First-principles data

Sc4As3Se (Cmmm) by r2SCAN → enthalpy of formation -1.70 eV atom⁻¹
orthorhombic BaGa<sub>2</sub>Se<sub>4</sub> (Cccm), vacant selenium site, site 8l at 0.24 0.91 0 by DD-RSH-CAM → charge-state transition level (+2/+1) referenced to the VBM 1.45 eV, charge-state transition level (+2/+1) under the CBM 2.00 eV, charge-state transition level (+1/0) referenced to the VBM 1.62 eV, charge-state transition level (+1/0) under the CBM 1.82 eV, charge-state transition level (0/-1) referenced to the VBM 3.25 eV, charge-state transition level (0/-1) under the CBM 0.20 eV